## clean Co(0001) surface, surface Co atom (bonded to 9 Co, and to O of the adsorbate; 0.1 Å above the adsorbate-free surface's top heavy atom; one of 3 alike) beside reacted MoO2Cl2 (split into ClMoO2 (on Co) and Cl (on Co)), coverage = 1.19/nm2
RPBE ΔSCF on r2SCAN+rVV10 geometries results
remark: its lab check passed, but had no case like this; other products may be lower; about the mean of a spin-split line
core-level Co 2p3/2 binding-energy shift (relative to the substrate's own line): -0.23 eV